Within hybrid DFT (HSE06), KDyZnO3 (space group Cmcm) (remark: 4f levels left out) is found to have a theoretical minimum direct energy gap of 4.42 eV and a theoretical band gap in the presence of spin-orbit coupling of 4.29 eV. Within hybrid DFT (HSE06), monoclinic BaS$_{2}$ (space group C2/c) is found to have a theoretical minimum direct energy gap of 2.73 eV. tetragonal Ag$_{2}$SiP$_{2}$ (space group I$\bar{4}$2d) was studied in hybrid DFT (HSE06), where its theoretical minimum direct energy gap equals 0.70 eV, its density equals 5.52 g/cm³ and its signed distance to the hull of all other phases (positive above) equals -33 meV/atom. Within hybrid DFT (HSE06), orthorhombic ordered In$_{0.5}$Al$_{0.5}$N (space group Pna2$_{1}$) is found to have a theoretical minimum direct energy gap of 2.81 eV and a theoretical band gap in the presence of spin-orbit coupling of 2.81 eV. As measured, In0.5Al0.5N (alloy, wurtzite, P63mc) has an optical gap of 2.56 eV (film, sputtered on sapphire, degenerate n-type 10^20-10^21 cm-3, Burstein-Moss shifted).